Q: What does RPBE//rev-vdW-DF2 give for the step in which adsorbed CH$_2$C and adsorbed O react to give adsorbed CHC and adsorbed OH on Rh(100)?
A: The E$_a$ relative to separately adsorbed reactants is 0.94 eV.

Task: estimate the DD-RSH-CAM result for a C-for-Al substitution in ordered Ga$_{0.75}$Al$_{0.25}$P (space group P$\bar{4}$3m, #215) (ordered alloy) (remark: this method missed its lab check).
Answer: (+1/-1) transition level above the valence band 1.66 eV and (+1/-1) transition level below the conduction band 0.72 eV